Simulation summary

Within BLYP, Al3Cu2RhSc2Zr (Amm2, no. 38) is found to have a D(E) averaged from about 0.4 eV below to about 0.4 eV above E_F of 0.702 states/eV per atom.

A neutral Zr vacancy (site 1 of 2) in C5OZr6 (C2/m, no. 12) (calculated in a cell of 36 atoms) was studied in r²SCAN, where its D(E) averaged from about 0.4 eV below to about 0.4 eV above E_F equals 0.182 states/eV per atom.